Q: What does DFT-r2SCAN give for CaPdPtGe₂ (P4/nmm, #129)?
A: The n(Pd 4d) per atom summed over filled states is 9.3, the barycentre of the filled part of the Pd 4d band referenced to the Fermi energy is -3.54 eV, the n(Pt 5d) per atom summed over filled states is 9.0, the barycentre of the filled part of the Pt 5d band referenced to the Fermi energy is -4.12 eV, the n(Ge 4s) per atom summed over filled states is 1.5 and the barycentre of the filled part of the Ge 4s band referenced to the Fermi energy is -9.03 eV.

Task: estimate the DFT-r2SCAN result for LaAlSi (I4₁md, #109).
Answer: n(Si 3p) per atom summed over filled states 3.0 and barycentre of the filled part of the Si 3p band referenced to the Fermi energy -3.04 eV

Q: What does r²SCAN+rVV10 give for C₁₀H₆CoN₆NaO₈ (P1̄, #2)?
A: The n(Co 3d) per atom summed over filled states is 7.4, the normalized first moment of the occupied Co 3d projected density of states about the VBM is -1.27 eV, the n(C 2p) per atom summed over filled states is 2.4, the normalized first moment of the occupied C 2p projected density of states about the VBM is -5.51 eV, the n(O 2p) per atom summed over filled states is 4.6 and the normalized first moment of the occupied O 2p projected density of states about the VBM is -3.38 eV.

Task: estimate the DFT-r2SCAN result for ZrNiRhZn (I4̄m2, #119).
Answer: n(Zr 4d) per atom summed over filled states 3.2, barycentre of the filled part of the Zr 4d band referenced to the Fermi energy -2.86 eV, n(Ni 3d) per atom summed over filled states 8.9, barycentre of the filled part of the Ni 3d band referenced to the Fermi energy -2.08 eV, n(Rh 4d) per atom summed over filled states 8.5 and barycentre of the filled part of the Rh 4d band referenced to the Fermi energy -2.89 eV

Q: What does r²SCAN+rVV10 give for C19H11BrN2O3 (P-1)?
A: The n(C 2p) per atom summed over filled states is 2.6, the normalized first moment of the occupied C 2p projected density of states about the VBM is -5.30 eV, the n(H 1s) per atom summed over filled states is 0.6, the normalized first moment of the occupied H 1s projected density of states about the VBM is -6.26 eV, the n(O 2p) per atom summed over filled states is 4.2 and the normalized first moment of the occupied O 2p projected density of states about the VBM is -5.12 eV.

Q: What does DFT-r2SCAN give for ScZr₁₄Ti (Amm2, #38)?
A: The n(Sc 3d) per atom summed over filled states is 1.7, the barycentre of the filled part of the Sc 3d band referenced to the Fermi energy is -1.21 eV, the n(Zr 4d) per atom summed over filled states is 3.1, the barycentre of the filled part of the Zr 4d band referenced to the Fermi energy is -1.38 eV, the n(Ti 3d) per atom summed over filled states is 2.8 and the barycentre of the filled part of the Ti 3d band referenced to the Fermi energy is -1.11 eV.

Task: estimate the r²SCAN+rVV10 result for CuPO₃ (Pbcm, #57).
Answer: n(Cu 3d) per atom summed over filled states 9.7, normalized first moment of the occupied Cu 3d projected density of states about the VBM -1.21 eV, n(P 3p) per atom summed over filled states 1.0, normalized first moment of the occupied P 3p projected density of states about the VBM -8.23 eV, n(O 2p) per atom summed over filled states 4.8 and normalized first moment of the occupied O 2p projected density of states about the VBM -5.95 eV

Task: estimate the r²SCAN+rVV10 result for BaIn₂Sb (P4mm, #99).
Answer: n(Ba 5p) per atom summed over filled states 6.0, barycentre of the filled part of the Ba 5p band referenced to the Fermi energy -14.04 eV, n(In 5s) per atom summed over filled states 1.4, barycentre of the filled part of the In 5s band referenced to the Fermi energy -4.81 eV, n(In 5p) per atom summed over filled states 1.9 and n(Sb 5s) per atom summed over filled states 1.7

Task: estimate the DFT-r2SCAN result for CrRhAs₂ (Pmn2₁, #31).
Answer: n(As 4p) per atom summed over filled states 3.5 and barycentre of the filled part of the As 4p band referenced to the Fermi energy -4.31 eV

Task: estimate the DFT-r2SCAN result for GdThB₈ (Cmmm, #65).
Answer: n(Gd 5d) per atom summed over filled states 1.9, barycentre of the filled part of the Gd 5d band referenced to the Fermi energy -3.97 eV, n(Gd 4f) per atom summed over filled states 7.1, barycentre of the filled part of the Gd 4f band referenced to the Fermi energy -5.24 eV, n(Th 6d) per atom summed over filled states 2.3 and barycentre of the filled part of the Th 6d band referenced to the Fermi energy -4.47 eV

Q: What does DFT-r2SCAN give for Li6Tl3In (P21/m)?
A: The n(In 5p) per atom summed over filled states is 2.5 and the barycentre of the filled part of the In 5p band referenced to the Fermi energy is -1.89 eV.

Q: What does DFT-r2SCAN give for CoNi₉Pt₂ (P4/mmm, #123)?
A: The n(Co 3d) per atom summed over filled states is 7.7, the barycentre of the filled part of the Co 3d band referenced to the Fermi energy is -3.20 eV, the n(Ni 3d) per atom summed over filled states is 8.8, the barycentre of the filled part of the Ni 3d band referenced to the Fermi energy is -2.31 eV, the n(Pt 5d) per atom summed over filled states is 9.1 and the barycentre of the filled part of the Pt 5d band referenced to the Fermi energy is -3.99 eV.

Q: What does r²SCAN+U give for Co₂Si(P₂O₇)₂ (C2/c, #15)?
A: The n(O 2p) per atom summed over filled states is 5.0 and the normalized first moment of the occupied O 2p projected density of states about the VBM is -4.13 eV.

Q: What does DFT-r2SCAN give for TlCdScF₆ (Imma, #74)?
A: The n(Sc 3d) per atom summed over filled states is 1.0, the normalized first moment of the occupied Sc 3d projected density of states about the VBM is -2.59 eV, the n(F 2p) per atom summed over filled states is 5.7 and the normalized first moment of the occupied F 2p projected density of states about the VBM is -1.80 eV.

Q: What does DFT-r2SCAN give for Be₃(AsO₄)₂·2H₂O (C2/c, #15)?
A: The n(H 1s) per atom summed over filled states is 0.4, the normalized first moment of the occupied H 1s projected density of states about the VBM is -6.83 eV, the n(As 4s) per atom summed over filled states is 0.6, the normalized first moment of the occupied As 4s projected density of states about the VBM is -8.44 eV, the n(As 4p) per atom summed over filled states is 1.2 and the normalized first moment of the occupied As 4p projected density of states about the VBM is -4.61 eV.

Task: estimate the DFT-r2SCAN result for Sc6TcTl2 (P-62m).
Answer: n(Tl 6p) per atom summed over filled states 2.8 and barycentre of the filled part of the Tl 6p band referenced to the Fermi energy -1.86 eV

Task: estimate the r²SCAN+rVV10 result for CuC5O2N2H3Br (Pmc21).
Answer: n(Cu 3d) per atom summed over filled states 9.3, barycentre of the filled part of the Cu 3d band referenced to the Fermi energy -2.69 eV, n(C 2p) per atom summed over filled states 2.2, barycentre of the filled part of the C 2p band referenced to the Fermi energy -6.54 eV, n(O 2p) per atom summed over filled states 4.7 and barycentre of the filled part of the O 2p band referenced to the Fermi energy -4.49 eV

Task: estimate the DFT-r2SCAN result for K₄PbU₃O₁₂ (Im3̄m, #229).
Answer: n(K 3p) per atom summed over filled states 6.0, normalized first moment of the occupied K 3p projected density of states about the VBM -12.62 eV, n(Pb 6s) per atom summed over filled states 1.8, normalized first moment of the occupied Pb 6s projected density of states about the VBM -5.23 eV, n(Pb 6p) per atom summed over filled states 0.9 and normalized first moment of the occupied Pb 6p projected density of states about the VBM -3.65 eV

Q: What does DFT-r2SCAN give for K3AgCd2F9 (P-3m1)?
A: The n(F 2p) per atom summed over filled states is 5.8 and the barycentre of the filled part of the F 2p band referenced to the Fermi energy is -3.57 eV.

Q: What does DFT-r2SCAN give for Fe2Pt (C2/m)?
A: The n(Fe 3d) per atom summed over filled states is 6.6, the barycentre of the filled part of the Fe 3d band referenced to the Fermi energy is -3.05 eV, the n(Pt 5d) per atom summed over filled states is 9.1 and the barycentre of the filled part of the Pt 5d band referenced to the Fermi energy is -3.90 eV.

Task: estimate the DFT-r2SCAN result for CsTlV₂O₆ (C2/c, #15).
Answer: n(V 3d) per atom summed over filled states 3.0, normalized first moment of the occupied V 3d projected density of states about the VBM -3.17 eV, n(O 2p) per atom summed over filled states 4.8 and normalized first moment of the occupied O 2p projected density of states about the VBM -2.23 eV

Task: estimate the DFT-r2SCAN result for Ti₂Co₂Ir₂ZnIn (P4̄m2, #115).
Answer: n(Ti 3d) per atom summed over filled states 2.9, barycentre of the filled part of the Ti 3d band referenced to the Fermi energy -2.36 eV, n(Co 3d) per atom summed over filled states 7.9, barycentre of the filled part of the Co 3d band referenced to the Fermi energy -1.94 eV, n(Ir 5d) per atom summed over filled states 8.1 and barycentre of the filled part of the Ir 5d band referenced to the Fermi energy -3.03 eV

Q: What does r²SCAN+rVV10 give for AcPdSb (P6₃/mmc, #194)?
A: The n(Ac 6d) per atom summed over filled states is 2.0, the n(Ac 5f) per atom summed over filled states is 0.4, the barycentre of the filled part of the Ac 5f band referenced to the Fermi energy is -3.16 eV, the n(Pd 4d) per atom summed over filled states is 9.3, the barycentre of the filled part of the Pd 4d band referenced to the Fermi energy is -3.39 eV and the n(Sb 5s) per atom summed over filled states is 1.4.

Q: What does DFT-r2SCAN give for Cs₄Na₃CeF₁₂ (Im3̄m, #229)?
A: The n(F 2p) per atom summed over filled states is 5.6 and the barycentre of the filled part of the F 2p band referenced to the Fermi energy is -1.74 eV.

Task: estimate the DFT-r2SCAN result for CeMgPd (P6̄2m, #189).
Answer: n(Ce 5d) per atom summed over filled states 2.4, barycentre of the filled part of the Ce 5d band referenced to the Fermi energy -1.94 eV, n(Ce 4f) per atom summed over filled states 1.2, barycentre of the filled part of the Ce 4f band referenced to the Fermi energy -0.31 eV, n(Pd 4d) per atom summed over filled states 9.4 and barycentre of the filled part of the Pd 4d band referenced to the Fermi energy -3.40 eV

Task: estimate the DFT-r2SCAN result for Y₃PtZn₃ (Imm2, #44).
Answer: n(Y 4d) per atom summed over filled states 2.3, barycentre of the filled part of the Y 4d band referenced to the Fermi energy -1.90 eV, n(Pt 5d) per atom summed over filled states 9.1, barycentre of the filled part of the Pt 5d band referenced to the Fermi energy -3.57 eV, n(Zn 3d) per atom summed over filled states 9.9 and barycentre of the filled part of the Zn 3d band referenced to the Fermi energy -7.33 eV

Q: What does r²SCAN+rVV10 give for RePO3Cl6 (P21/c)?
A: The n(Re 5d) per atom summed over filled states is 4.1, the normalized first moment of the occupied Re 5d projected density of states about the VBM is -4.82 eV, the n(P 3p) per atom summed over filled states is 1.4, the normalized first moment of the occupied P 3p projected density of states about the VBM is -5.76 eV, the n(O 2p) per atom summed over filled states is 4.6 and the normalized first moment of the occupied O 2p projected density of states about the VBM is -3.33 eV.

Q: What does DFT-r2SCAN give for BaSrGa₂Ge₂ (P6₃/mmc, #194)?
A: The n(Ge 4s) per atom summed over filled states is 1.4, the barycentre of the filled part of the Ge 4s band referenced to the Fermi energy is -8.85 eV, the n(Ge 4p) per atom summed over filled states is 3.3 and the barycentre of the filled part of the Ge 4p band referenced to the Fermi energy is -2.76 eV.

Task: estimate the DFT-r2SCAN result for AgBiPtS₃ (P2₁2₁2₁, #19).
Answer: n(Ag 4d) per atom summed over filled states 9.8, normalized first moment of the occupied Ag 4d projected density of states about the VBM -3.59 eV, n(Bi 6s) per atom summed over filled states 1.9, normalized first moment of the occupied Bi 6s projected density of states about the VBM -10.69 eV, n(Bi 6p) per atom summed over filled states 2.3 and n(Pt 5d) per atom summed over filled states 8.6

Task: estimate the DFT-r2SCAN result for FrRu(SO4)2 (C2/m).
Answer: n(Ru 4d) per atom summed over filled states 6.2, normalized first moment of the occupied Ru 4d projected density of states about the VBM -2.30 eV, n(S 3p) per atom summed over filled states 1.2, normalized first moment of the occupied S 3p projected density of states about the VBM -8.26 eV, n(O 2p) per atom summed over filled states 4.9 and normalized first moment of the occupied O 2p projected density of states about the VBM -5.09 eV

Task: estimate the DFT-r2SCAN result for Sr₂PtAg (P2₁/m, #11).
Answer: n(Pt 5d) per atom summed over filled states 9.5, barycentre of the filled part of the Pt 5d band referenced to the Fermi energy -2.61 eV, n(Ag 4d) per atom summed over filled states 9.9 and barycentre of the filled part of the Ag 4d band referenced to the Fermi energy -5.15 eV

Task: estimate the DFT-r2SCAN result for La₂AuIn (P4/mmm, #123).
Answer: n(La 5d) per atom summed over filled states 2.2, barycentre of the filled part of the La 5d band referenced to the Fermi energy -2.08 eV, n(La 4f) per atom summed over filled states 0.2, barycentre of the filled part of the La 4f band referenced to the Fermi energy -1.55 eV, n(Au 5d) per atom summed over filled states 9.6 and barycentre of the filled part of the Au 5d band referenced to the Fermi energy -4.87 eV